DFT results

Co25Pb2 in Immm, close pair by r2SCAN meta-GGA => shortest distance between the two Pb atoms 2.848 Å
Ag4PtCu3 intermetallic in No. 12 by BEEF-vdW => density of states within about 0.4 eV of the Fermi level 0.285 states/eV per atom, energy of mixing from Pt5Cu3 and Ag5Cu3 in the R-3m structure 2.762 meV/atom
cinnabar-type HgSe in No. 154, Si replacing Se, 1 out of 12 by DD-r2SCANH+SOC => theoretical widest gap near the Fermi level 0.514 eV, theoretical gap between filled and empty levels 0.452 eV [experiment: undoped HgSe (F-43m): band gap 0.0 eV (zero-gap material)]
Ti2Ir9Ni in P4/mmm, neutral Ni vacancy, 48-atom cell by r2SCAN meta-GGA => mean outward shift of the defect site's first shell of neighbours -0.015 Å, largest shift of a host atom 0.032 Å
Ru2CoNi2Al3 in R3m, neutral Co-on-Ru antisite (8-fold site), 32-atom cell, from the pure elements by DFT (PBEsol) => formation energy 0.06 eV
NiAs-type TiSe, Zn replacing Ti, 1 out of 18 by r2SCAN meta-GGA => lattice constant a 3.489 Å, lattice constant c 6.634 Å, mean distance from the doped site to its 6 nearest neighbours 2.620 Å, change in volume per atom 1.924 %
MgVPd14 intermetallic in No. 123 by r2SCAN meta-GGA => density of states within about 0.4 eV of the Fermi level 1.124 states/eV per atom, spin polarisation near the Fermi level 20.21 %, largest spin moment on one atom 1.692 μB
Mg3Sc4Ru intermetallic in No. 123 by HSE06 hybrid DFT => density of states within about 0.2 eV of the Fermi level 0.383 states/eV per atom
L12 Tl3Yb by r2SCAN+rVV10 => formation energy -0.37 eV per atom [experiment: formation enthalpy -26.21 kcal/mol (AuCu3 type, 298 K, DTA)]
MgBaPF in No. 129, (1 0 1) facet, 7.8 Å thick film by HISS+SOC => electron affinity 2.62 eV
CuBO2 in No. 122, (1 1 0) facet, 15.2 Å thick film by HSE06 hybrid DFT => theoretical smallest direct gap 3.046 eV
cinnabar CdTe in P3121, Sc substituting for Cd, 1 in 12 by DFT-LDA (remark: doubtful: it includes the strain energy of another functional's geometry) => substitution energy -0.87 eV
C15 Cr2Ti, Sb replacing Cr, 1 out of 16 by r2SCAN meta-GGA => lattice constant a 6.893 Å, mean distance from the doped site to its 6 nearest neighbours 2.574 Å, change in volume per atom 3.049 %
strontium rhodium cobalt arsenide SrRhCoAs2 in No. 119, (1 0 0) facet, 7.8 Å thick film by r2SCAN meta-GGA => theoretical band gap 0.00 eV
Sr2MnS2F2 in P-4m2, Cr substituting for Mn, 1 in 4 by optB88-vdW (remark: doubtful: it includes the strain energy of another functional's geometry) => substitution energy 0.85 eV
FeRhCo2 intermetallic in No. 119, (1 0 0) facet, 5.4 Å thick film by HSE06 hybrid DFT (remark: doubtful: the cells may be in different spin or electronic states, so their differences needn't come from the stated change) => density of states within about 0.2 eV of the Fermi level 0.320 states/eV per atom, spin polarisation near the Fermi level -23.88 %, largest spin moment on one atom 3.509 μB